{"formula": "coherently strained Al0.25Ga0.75N on GaN(0001)", "case": "N atom (bonded to 3 Ga at 1.86 to 2.02 Å and 1 Al at 1.91 Å; 3.2 Å from the defect's centre; 6.0 Å into the Al0.25Ga0.75N from the interface at the Ga face (0001) of GaN) at an N vacancy (charge +3; 6.1 Å into the Al0.25Ga0.75N from the interface at the Ga face (0001) of GaN) in a stack", "xc": "r2SCAN ΔSCF on HSE06 geometries", "remark": "atoms' shifts narrowly missed their lab check; one small model of the interface; the alloy is an ordered stand-in; includes this model's interface dipole", "ΔEB(N 1s) with respect to the mean EB inside the GaN without the defect [eV]": 1.17}
{"formula": "bare AlN(10-10)", "case": "N atom (bonded to 2 C and Hf) of intact adsorbed Hf(NEtMe)4, coverage 0.59 per nm²", "xc": "PBEsol ΔSCF on r2SCAN+rVV10 geometries", "remark": "not checked against measurements; partly dissociated, with a bond stretched by over 18%; at best metastable, as a reacted form is lower", "nitrogen 1s core-level shift (CLS) from the N site with 2 C and one Hf as nearest neighbours in an isolated Hf(NEtMe)4 molecule [eV]": 0.21}
{"formula": "Al2O3 on GaN(0001)", "case": "N atom (bonded to 1 H at 1.01 Å and 3 Ga at 1.95 to 1.97 Å; bonded to the added H; 1.2 Å into the GaN from the interface at the Ga face (0001) of GaN) at interstitial H (charge +1; 2.2 Å into the GaN from the interface at the Ga face (0001) of GaN) in a stack", "xc": "HSE06 ΔSCF", "remark": "atoms' shifts narrowly missed their lab check; one small model of the interface; the glass has partly ordered", "ΔEB(N 1s) relative to the same atom in the defect-free system [eV]": 1.30}
{"formula": "hydroxylated α-cristobalite SiO2(101) (single silanols, 4.9 OH/nm²)", "case": "N atom (in a molecule with no bond to the surface; bonded to 2 C and Si; accepting an H bond from O) of intact adsorbed SiH3(NEt2), 0.61 nm⁻² coverage", "xc": "HSE06 ΔSCF on r2SCAN+rVV10 geometries", "remark": "not checked against measurements", "core-level N 1s binding-energy shift (relative to N bonded to 2 C and Si in gaseous SiH3(NEt2)) [eV]": 0.47}
{"formula": "bare monoclinic HfO2(001)", "case": "N atom (bonded to 2 C and Si) of intact adsorbed SiMe2(NMe2)2, coverage 0.95 per nm²", "xc": "HSE06 ΔSCF on r2SCAN+rVV10 geometries", "remark": "not checked against measurements; the surface is metastable, as it has a lower form; a bond of the surface opens", "N 1s XPS chemical shift vs. N bonded to 2 C and one Si in gas-phase BDMADMS [eV]": 0.45}
{"formula": "(0001) surface of β-Si3N4 with NH2 and NH coverages of 6.0 and 6.0 nm⁻²", "case": "N atom (in C9H24N3Zr; bonded to 2 C and Zr; one of 3 alike) of the adsorbed product of the step N-H* + Zr(NEtMe)4 → N-Zr(NEtMe)3* + HNEtMe, 0.67 nm⁻² coverage", "xc": "HSE06 ΔSCF on r2SCAN+rVV10 geometries", "remark": "not checked against measurements; the product may have lower forms", "N 1s core-level shift with respect to N bound to 2 C and Zr in gaseous Zr(NEtMe)4 [eV]": -1.44}
{"formula": "wurtzite gallium mononitride", "sg": "P63mc, No. 186", "case": "Be-F pair (Be_Ga–F_i), charge 0, atom: N with 1 F at 1.54 Å and 3 Ga at 1.94 to 2.00 Å, 1.5 Å from the defect", "xc": "PBEsol ΔSCF on r2SCAN geometries", "remark": "such values missed their lab check; less sure, as charge may have moved towards the hole", "N 1s XPS chemical shift relative to the defect-free host [eV]": 1.65}
{"formula": "Ru(0001) (clean surface)", "case": "N atom (bonded to 2 C and Zr) of intact adsorbed ZrCp(NMe2)3, 0.99 nm⁻² coverage", "xc": "PBEsol ΔSCF on r2SCAN+rVV10 geometries", "remark": "not checked against measurements; partly dissociated, with a bond stretched by over 18%; the hole is probably overscreened in this small cell; a charge-transfer final state, so the main line may lie higher", "core-level N 1s binding-energy shift (relative to N bonded to 2 C and Zr in gaseous ZrCp(NMe2)3, a mean over 3 such atoms, after adding the adsorbate-free surface's work function) [eV]": 0.34}